First-principles data

Te (Pm3̄m), at 3 GPa by DFT-r2SCAN -> density of states N(E) averaged over approximately E_F ± 0.2 eV 0.518 states/eV per atom, mean carrier speed at the Fermi energy 16.58 10⁵ m/s, direction-averaged ω_p 11.10 eV, ⟨ρλ⟩ (orientational average) 6.647 10⁻¹⁶ Ω m²
Ru-Pt-Ag-Al compound RuPtAgAl₃ (Amm2) by DFT-r2SCAN -> D_calc 9.077 g/cm^3, average nearest-neighbor distance 2.541 Å, cell parameter a 4.046 Å, b-axis lattice constant 4.125 Å, c-axis lattice parameter 10.63 Å, average of the 12 shortest interatomic distances from the Ag site 2.769 Å
magnesium zinc selenide (MgZn₂Se₃) (Cmc2₁) by PET-OMat-S (machine-learned potential) -> ΔE_f -0.88 eV/atom
Al₅P₄Sb (Imm2) by DFT-HSE06 -> computed E_gap 1.21 eV
O₄SiTi (I4̄), -1.5% biaxial strain in the (001) plane by GW (G₀W₀@HSE06) (remark: doubtful: the result may owe much to the strain of another method's geometry) -> computed E_gap 7.75 eV
AuLa₂LiO₂Te₂ (P4̄m2), +0.75% biaxial strain in the (001) plane by HISS -> atomic volume 21.8 Å3/atom
N₂OScTa (Fmm2) by DFT-PBEsol -> effective mass of electrons 0.64 m₀
cadmium gallium sulfide (Cd₂Ga₂S₅) (P3̄m1) by r²SCAN+D3(BJ) -> effective mass of electrons 0.20 m₀